DFT results

With GW (G0W0@HSE06), we obtain for rhombohedral zinc aluminum oxide Zn2Al2O5 [No. 160] (start: HSE06) a computed energy band gap of 5.2 eV.
With hybrid DFT (HSE06), we obtain for GeF2 [P212121] a computed energy band gap of 5.2 eV.
Calculations on cubic lead cadmium titanium oxide Pb7CdTi8O24 [No. 221] with hybrid DFT (HSE06) yield a computed energy band gap of 2.7 eV.
Calculations on monoclinic Bi3AsS6 [No. 11] with G0W0 with spin-orbit coupling yield a computed energy band gap of 1.1 eV.
Calculations on monoclinic lithium thallium bromide Li2TlBr5 [No. 8] with r2SCAN+rVV10 yield a computed energy band gap of 1.9 eV.
With hybrid DFT (HSE06), we obtain for orthorhombic In5As3Se3 [No. 25] a computed energy band gap of 0.8 eV.
Calculations on Th5PSe4 [C2/m] with DFT (r2SCAN) yield a computed energy band gap of 0.0 eV.
With hybrid DFT (HSE06), we obtain for SrAl4O7 [C2/c] a computed energy band gap of 5.5 eV. Experiment gives SrAl4O7 (C2/c) an optical gap of 5.11 eV (powder, doped with 15% Dy3+, combustion synthesis, UV absorption).
Calculations on monoclinic Mg3SeS2 [No. 9] with DD-r2SCANH with spin-orbit coupling yield a computed energy band gap of 5.1 eV.
With DD-r2SCANH with spin-orbit coupling, we obtain for monoclinic Ba2MoO3F4 [No. 9] a computed energy band gap of 6.3 eV.
With GW (G0W0@r2SCAN), we obtain for monoclinic calcium zinc zirconium oxide Ca7ZnZr12O32 [No. 8] (start: r²SCAN) a computed energy band gap of 5.9 eV.
With hybrid DFT (HSE06), we obtain for monoclinic rubidium sodium titanium oxide RbNaTiO3 [No. 15] a computed energy band gap of 5.4 eV.
With DFT (r2SCAN), we obtain for tetragonal platinum tin silicide Pt5SnSi [No. 123] a computed energy band gap of 0.0 eV.
Calculations on SrTi5O11 [P21/c] with DFT (r2SCAN) yield a computed energy band gap of 3.1 eV.
With r2SCAN+rVV10, we obtain for Th2In [I4/mcm] a computed energy band gap of 0.0 eV.
Calculations on monoclinic Ga32O47S [No. 5] with B3LYP yield a computed energy band gap of 3.8 eV.